Formula; Symmetry; System; Method; Energy to give off solid Li [eV per Li atom]; Mass that the first step gives off as Li [%]
Li2CaSiO4; I-42m; species: Li; DFT (r2SCAN); 3.43; 4.8